Q: What does SevenNet-l3i5 (machine-learned potential) give for Cu9 Li2 Ni1 (P-3m1, #164)?
A: The formation energy is 0.0 eV per atom.

Task: estimate the PET-OMAD-S+D3(BJ) (machine-learned potential) result for Cd1 Mg1 Te3 Zn1 (Imm2, #44).
Answer: formation energy -0.4 eV per atom

Q: What does r2SCAN+SOC give for C4 Nb1 Ta2 W1 (R3m, #160) (remark: doubtful: it includes the strain energy of another functional's geometry)?
A: The formation energy is -0.5 eV per atom.

Q: What does LDA give for Pt1 Ta4 (I4/m, #87) (remark: doubtful: it includes the strain energy of another functional's geometry)?
A: The formation energy is -0.3 eV per atom.

Q: What does PET-MAD-S 1.6 (machine-learned potential) give for Ti1 Zn3 Zr2 (P4/mmm, #123)?
A: The formation energy is -0.3 eV per atom.

Task: estimate the HSE06 result for Pt3 Rh1 Zn4 (P4/mmm, #123).
Answer: formation energy -0.7 eV per atom

Task: estimate the r²SCAN result for Ba3FeTaNbO9 (P3m1).
Answer: formation energy -3.0 eV per atom

Q: What does MACE-MPA-0 (machine-learned potential) give for Mn1 Mo1 Ta2 (P4/mmm, #123)?
A: The formation energy is -0.2 eV per atom.

Task: estimate the r2SCAN+rVV10 result for Co3Ni3Cu4 (P3m1).
Answer: formation energy 0.0 eV per atom

Q: What does optPBE-vdW give for HgO (P3221)?
A: The formation energy is -0.4 eV per atom.
As measured, it has a formation enthalpy of -21.4 kcal/mol, or -0.464 eV/atom (hexagonal, 298 K).

Q: What does HSE06 give for Bi2 La1 Y1 (R-3m, #166) (remark: doubtful: it includes the strain energy of another functional's geometry)?
A: The formation energy is -1.2 eV per atom.

Task: estimate the HSE06 result for orthorhombic perovskite calcium iridate (remark: doubtful: it includes the strain energy of another functional's geometry).
Answer: formation energy -1.6 eV per atom

Q: What does r²SCAN give for WInO4 (Pmmm)?
A: The formation energy is -1.9 eV per atom.

Q: What does MS-B86bl give for Cu4 Pd3 (R-3, #148) (remark: doubtful: it includes the strain energy of another functional's geometry)?
A: The formation energy is -0.1 eV per atom.

Task: estimate the PBEsol result for Ca1 Ni1 Sb2 (P4/nmm, #129).
Answer: formation energy -0.6 eV per atom

Task: estimate the r2SCAN+rVV10 result for Cs2TlMnCl6 (Fm-3m) (remark: doubtful: it includes the strain energy of another functional's geometry).
Answer: formation energy -1.8 eV per atom